AlSb [F-43m, #216], substitutional Nb on the Al site
functional: r2SCAN+rVV10
closest niobium–aluminum distance, charge state -2: 2.66 Å
Nb dopant offset from the lattice site at q = -2: 2.57 Å